{"formula": "cadmium hexacyanoruthenate(II)", "sg": "P-31m", "case": "temperature: 300 K", "xc": "r2SCAN", "phonon frequency at which cumulative κ_lat reaches 50% of the total [1/cm]": 38, "phonon frequency at which cumulative κ_lat reaches 90% of the total [1/cm]": 115}
{"formula": "SrVO3", "sg": "P21/m", "case": "temperature: 300 K", "xc": "r²SCAN+U", "phonon frequency at which cumulative κ_lat reaches 50% of the total [1/cm]": 59, "phonon frequency at which cumulative κ_lat reaches 90% of the total [1/cm]": 294}
{"formula": "In2IrO6", "sg": "Pnnm", "case": "temperature: 300 K", "xc": "r2SCAN", "phonon frequency at which cumulative κ_lat reaches 50% of the total [1/cm]": 50, "phonon frequency at which cumulative κ_lat reaches 90% of the total [1/cm]": 134}
{"formula": "Ni3V2O8", "sg": "Cmce", "case": "at 600 K", "xc": "r²SCAN+U", "phonon frequency at which cumulative κ_lat reaches 50% of the total [1/cm]": 76, "phonon frequency at which cumulative κ_lat reaches 90% of the total [1/cm]": 157}
{"formula": "Ba7Ti2Nb4O21", "sg": "R-3m", "case": "temperature: 600 K", "xc": "r2SCAN", "phonon frequency at which cumulative κ_lat reaches 50% of the total [1/cm]": 55, "phonon frequency at which cumulative κ_lat reaches 90% of the total [1/cm]": 247}
{"formula": "scandium fluoride", "sg": "R-3c", "case": "temperature: 300 K", "xc": "r2SCAN", "phonon frequency at which cumulative κ_lat reaches 50% of the total [1/cm]": 173, "phonon frequency at which cumulative κ_lat reaches 90% of the total [1/cm]": 377}
{"formula": "SrTi2O5", "sg": "C2", "case": "temperature: 300 K", "xc": "r2SCAN", "phonon frequency at which cumulative κ_lat reaches 50% of the total [1/cm]": 92, "phonon frequency at which cumulative κ_lat reaches 90% of the total [1/cm]": 420}
{"formula": "Ag3SnP7", "sg": "P21/m", "case": "temperature: 600 K", "xc": "r2SCAN", "phonon frequency at which cumulative κ_lat reaches 50% of the total [1/cm]": 33, "phonon frequency at which cumulative κ_lat reaches 90% of the total [1/cm]": 88}
{"formula": "PtSe2O5", "sg": "C2/c", "case": "at 300 K", "xc": "r²SCAN+rVV10", "phonon frequency at which cumulative κ_lat reaches 50% of the total [1/cm]": 38, "phonon frequency at which cumulative κ_lat reaches 90% of the total [1/cm]": 153}
{"formula": "α-Sr2Cu(BO3)2", "case": "temperature: 300 K", "xc": "r2SCAN", "phonon frequency at which cumulative κ_lat reaches 50% of the total [1/cm]": 52, "phonon frequency at which cumulative κ_lat reaches 90% of the total [1/cm]": 142}
{"formula": "AgCuIn2S4", "sg": "I-4", "case": "temperature: 300 K", "xc": "r2SCAN", "phonon frequency at which cumulative κ_lat reaches 50% of the total [1/cm]": 26, "phonon frequency at which cumulative κ_lat reaches 90% of the total [1/cm]": 75}
{"formula": "GaAl2Sb3", "sg": "Cc", "case": "temperature: 300 K", "xc": "r²SCAN+rVV10", "phonon frequency at which cumulative κ_lat reaches 50% of the total [1/cm]": 35, "phonon frequency at which cumulative κ_lat reaches 90% of the total [1/cm]": 81}
{"formula": "gadolinium hafnate", "sg": "C2/m", "case": "temperature: 300 K", "xc": "r2SCAN", "phonon frequency at which cumulative κ_lat reaches 50% of the total [1/cm]": 44, "phonon frequency at which cumulative κ_lat reaches 90% of the total [1/cm]": 159}
{"formula": "PbZrO3", "sg": "P21/c", "case": "at 300 K", "xc": "r2SCAN", "phonon frequency at which cumulative κ_lat reaches 50% of the total [1/cm]": 39, "phonon frequency at which cumulative κ_lat reaches 90% of the total [1/cm]": 203}
{"formula": "orthorhombic copper germanate", "case": "temperature: 300 K", "xc": "r²SCAN+rVV10", "phonon frequency at which cumulative κ_lat reaches 50% of the total [1/cm]": 103, "phonon frequency at which cumulative κ_lat reaches 90% of the total [1/cm]": 244}
{"formula": "Pd5Al3", "sg": "Pbam", "case": "at 600 K", "xc": "r2SCAN", "phonon frequency at which cumulative κ_lat reaches 50% of the total [1/cm]": 63, "phonon frequency at which cumulative κ_lat reaches 90% of the total [1/cm]": 141}